Simulation summary

compound; system; method; remark; result
grain-boundary diffusion of Al along the Σ11 (332)[1-10] symmetric tilt boundary of fcc Cu; -; r²SCAN; this method missed its lab check; "activation energy for migration of the Al–vacancy pair on Cu sites along [1-10] 0.71 eV; activation energy for migration of the Al–vacancy pair on Cu sites along [11-3] 1.14 eV; Al interstitial(cy) migration barrier along [1-10] 0.70 eV"
Al diffusion along the coherent interface of Cu(111) with two sheets of h-BN; 1:1 surface unit cells, twist angle 0°, in-plane strain in BN of 0.7% and 0.7%; rev-vdW-DF2; "the same calculation in r2SCAN missed its lab check; an idealized interface"; "activation energy for migration of the Al–vacancy pair on Cu sites along [-101] 0.62 eV; activation energy for migration of the Al–vacancy pair on Cu sites along [1-21] 0.62 eV; Al interstitial(cy) migration barrier along [-101] 0.97 eV; Al interstitial(cy) migration barrier along [1-21] 0.97 eV"